bixbyite indium oxide (space group Ia-3), interstitial cobalt diffusion, path: the lowest for long-range travel, charge +2
functional: r²SCAN
remark: a rival form or path lies close; the supercell may bias an open shell's anisotropy; not checked against measurements
dE_m/dε for in-plane biaxial strain, (001) plane (ε > 0 in tension, min. over orientations): -103 meV/%
dE_m/dε for in-plane biaxial strain, (001) plane (ε > 0 in tension, max. over orientations): -20 meV/%
lower limit over orientations of the slope of hopping barrier versus tensile strain, uniaxial loading along [110]: -76 meV/%
max. dE_m/dε over orientations (uniaxial stress ∥ [110], tensile ε > 0): 46 meV/%

junction of (110)-oriented bcc tungsten and (111)-oriented fcc copper with 7 atoms of fluorine per nm² between them, bottom-up sequence, lattice matching 14:18 (surface cells), largest strain 1.3%, in-plane rotation of close-packed rows 6° per successive crystal
functional: LAK + Landauer transport
remark: the same calculation in r2SCAN missed its lab check on sharp joins of pure metals; an idealized interface; a lower structure may exist
resistance-area product: 2.39 fΩ m²
average probability that an electron coming from the lower W is reflected: 59.8 %
average reflection probability R for electrons incident from the upper Cu side: 74.8 %
ballistic Landauer conductance per unit area: 0.2816 ×10¹⁵ S/m²

one Cu atom on free-standing monolayer 1H-MoS2 with one S vacancy in the upper face, at 4% biaxial tension, where it lands from above
functional: r²SCAN+rVV10
remark: this method missed its lab check
vertical displacement from the sheet midplane, upward positive: 1.67 angstrom

Mo (110), bare, H2 adsorbed on a full inhibitor layer of (dimethylamino)trimethylsilane (bound by SiMe3(NMe2) → SiC5H14N* + ½ H2; 2.0 per nm²), cell footprint 1.54 nm²
functional: r²SCAN+rVV10
μ_cell(after adsorption) − μ_cell(before adsorption), positive for the positive end outward: 0.09 e Å
adsorption-induced change in work function, ΔW: -0.11 eV
zero-point energy correction to the adsorption energy: 0.07 eV
ΔS_ads^harm at 250 °C, 1 bar: -111 J/(mol K)

low-density a-InGaZnO4 (4.75 g/cm³) with interstitial O, site forming a peroxide in charge state 0, one O bonded to Zn (1.92 Å) and In (2.20 Å), the other to two In (2.14 and 2.31 Å), Fermi level at the CBM, relative to ½O2
functional: HSE
remark: a learned potential made the glass; not checked against measurements, and a related check on crystals missed; one site in one model
energy required to form the defect in charge state -2: -0.78 eV

ring-opening reaction of cyclo[CCHCH(O)CHCHCH]* to adsorbed CHCHCHCCHCHO over Ir(111)
functional: rev-vdW-DF2
remark: this method missed its lab check
forward activation barrier from the adsorbed reactant: 1.04 eV

the aqueous oxidation of the Ge-H bond of GeH(SiH3)(OH)-H (a cluster model of SiGe) by HO2⁻, 3 further explicit waters, etchant at 1 mol/L, multistep oxidation
functional: LC-ωPBE-D3(BJ)/SMD//B3LYP-D4
remark: this method missed its lab check
ΔG_RC relative to isolated reactants (T = 25 °C): 11.8 kJ/mol
ΔG(separated reactants → intermediate adduct) at 25 °C: 22.5 kJ/mol
Gibbs energy at 25 °C of the 2nd TS (forming bond H–O, breaking bonds Ge–H and O–O) minus that of the separated reactants: 138.5 kJ/mol
free energy of the product complex with respect to the isolated reactants at 25 °C: -367.3 kJ/mol

amorphous Al2O3 surface with 7.2 OH groups per nm², band of the symmetric Si-C stretch of CH3 bonded to Si (mixed with the motion of the slab's own bonds; rock of CH3 bonded to Si; one mode per cell) at the reacting site after the step O-H* + SiMe3(NMe2) → O-SiMe3* + HNMe2, cell covering 1.1 square nanometres
functional: r²SCAN+rVV10
remark: not checked against measurements; one small patch, and a learned potential made the glass; the product may have lower forms
IR band intensity per simulation cell (electric field along the surface normal): 6.0 km/mol

Zn diffusion in bulk fcc Al
functional: GGA-PBEsol
remark: the same calculation in r2SCAN missed its lab check
Zn_Al–V_Al pair migration barrier: 0.56 eV

free-standing slab model of the anatase (I41/amd) TiO2 (100) surface containing 7 cation layers, adsorbate-free
functional: one-shot HSE06 on r²SCAN+rVV10 orbitals and geometries
remark: not checked against measurements
surface energy per unit area (mean of both faces): 0.73 J m-2

the gas-phase dissociative ionization e⁻ + c-C4HF7 → c-C4F7 + H⁺ + 2 e⁻, parent molecule: heptafluorocyclobutane
functional: ωB97M-V//ωB97X-D3(BJ)
thermochemical threshold E_th(0 K): 17.65 eV

a-InZnO (In:Zn = 1:1), O atom (bonded to 4 In; 2.89 Å from the defect) at an O vacancy holding one H (charge +1; as H on metal; the missing O was bonded to 1 In and 3 Zn; nearest metals Zn at 1.7 Å, In at 2.2 Å, Zn at 2.4 Å, Zn at 2.5 Å and In at 3.3 Å)
functional: r²SCAN
remark: such values missed their lab check; a learned potential made the glass
¹⁷O quadrupole coupling constant (C_Q): -2.09 MHz
EFG tensor asymmetry: 0.39

SiH4 on clean Cu(100), molecular adsorption, coverage 0.99 nm⁻²
functional: r²SCAN+rVV10
remark: at best metastable, as a reacted form is lower in r2SCAN+rVV10
E_def,surf: 0.06 eV
adsorbate preparation energy: 1.35 eV
interaction energy of the deformed adsorbate and surface: -2.19 eV
nonlocal vdW term of the adsorption energy: -0.25 eV
ΔZPE of adsorption: -0.02 eV
ω_max of the adsorbate (harmonic): 2196 cm-1

the gas-phase dissociation B(CH2tBu)Cl2 → B(CH2tBu)Cl + Cl
functional: PBE0-D3(BJ)//ωB97X-D3(BJ)
remark: not checked against measurements
bond dissociation energy (BDE) at 0 K: 5.05 eV

Ni(cyclo[CCHCHCHCH]) adsorbed on Al/Ni-terminated NiAl(110) precovered with 3.2 I per nm², 0.94 nm² of surface per periodic cell
functional: rev-vdW-DF2
remark: this method missed its lab check on clean surfaces
E_form (ref. Ni(s), CH4(g), H2(g)): 6.06 eV

perovskite LaLuO3, (001) film at +1% biaxial strain, space group P21/m, pseudocubic axes a ≤ b
functional: PBEsol on r²SCAN+rVV10 geometries
remark: this method missed its lab check
electronic contribution to the permittivity along a: 4.71
high-frequency relative permittivity ε_∞ in the b direction: 4.51
high-frequency relative permittivity parallel to the c axis: 4.69